DFT results

ωB97M-V//ωB97X-D3(BJ) gives the gas-phase dissociation IrO2(OH)⁺ → IrO(OH) + O⁺ (remark: not checked against measurements; the double hybrid and the other functionals disagree) an energy change on dissociation at 0 K of 7.72 eV.

ωB97M-V/SMD//B3LYP-D4 predicts that the H3PO4-aided aqueous reaction of water with the SiO2 model cluster Si(OSiH3)2(OCH3)-OSiH3 that breaks the Si–O bond (3 added explicit waters, c(etchant) = 1 mol/L, along the associative path) (remark: this method missed its lab check) has an electronic energy ΔE of the third reaction intermediate (adduct) measured from the separated reactants of -10.8 kJ/mol, an electronic energy of the fourth transition state relative to the separated reactants (Si-O breaks and 3 H transfers) of 29.2 kJ/mol and an electronic energy of the product complex relative to the isolated reactants of -24.9 kJ/mol.